Na2TlNbO4 (I-42m) by DFT-PBEsol → energy of formation -1.98 eV per atom
TaRu3Ga2 (P4/mmm) by HISS (remark: without LO-TO splitting) → top optical phonon 269 cm⁻¹
B1 zinc telluride by TM (remark: doubtful) → mean Fermi velocity 6.604 10⁵ m/s
Hg6S2TeSe3 (P1) by DFT-r2SCAN → highest zone-centre vibration of the computed cell 252.5 cm⁻¹, energy of mixing from Hg3SSe2 and Hg3STe2 in the Cc structure 3.486 meV/atom
YHf2N3 (P-3m1), uniaxial strain ∥ [0001]: -2% by DFT-HSE06 → density of states within about 0.2 eV of the Fermi level 0.210 states/eV per atom, energy relative to the unstrained cell 6.531 meV/atom, uniaxial stress, positive in tension -8.242 GPa
Ba2CN2Cl2 (C2/m) by DFT-r2SCAN → highest zone-centre vibration of the computed cell 2013 cm⁻¹
hafnium tungstate (P-3m1), ε_biax = +1.6% in the (0001) plane, all other strains zero by r²SCAN+D3(BJ) → lowest optical phonon at the zone centre (negative if imaginary) 54.05 cm⁻¹
RbCdP (P-6m2) by DFT-PBEsol (remark: without LO-TO splitting) → top optical phonon 274 cm⁻¹
RbKNaSb (F-43m) by DFT-r2SCAN → hole mass (harmonic mean over directions) 0.408 m_e
HfZrLi2 (P4mm) by r²SCAN+SOC → density of states within about 0.2 eV of the Fermi level 0.519 states/eV per atom, mean Fermi velocity 3.127 10⁵ m/s
CaScTeSe (R3m) by DFT-HSE06 → theoretical band gap 0.00 eV
Y2Ni2Ga (Immm), (001) biaxial strain, ε = +1.5% by OFR2 → density of states within about 0.2 eV of the Fermi level 0.671 states/eV per atom, energy relative to the unstrained cell 3.708 meV/atom, mean in-plane stress, positive in tension 2.309 GPa
ZrAgGa2 (P4/mmm) by SevenNet-l3i5 (machine-learned potential) → lowest optical phonon at the zone centre (negative if imaginary) 74.90 cm⁻¹
SrMgAg2Zn2 (P-3m1) by HISS (remark: without LO-TO splitting) → top optical phonon 206 cm⁻¹
Ta2TiNi (P4mm) by mBEEF → energy of formation -0.10 eV per atom
MgCoSb (F-43m) by PBEsol+DMFT → largest lasting moment of a d shell in the paramagnet 0.331 μB, largest instantaneous moment of a d shell 1.349 μB, mass enhancement of the quasiparticles 1.538